DFT results

Hf2ZrSe6 (No. 164), (0001)-plane biaxial strain: +1.6% by r²SCAN+rVV10 => calculated direct gap E_g,dir 1.166 eV
MgCdZn2O4 (No. 38), (001)-plane biaxial strain: -2.4% by DFT-PBE => hole conductivity effective mass (directional harmonic mean) 0.508 m_0, elastic strain energy 9.129 meV atom⁻¹, half-trace of the in-plane stress tensor (compression negative) -4.303 GPa